Computed values

According to DFT (PBEsol), MgFeO2 (R-3m) (-0.8% biaxial strain in the (0001) plane) has a net magnetic moment μ of 1.00 μ_B/atom.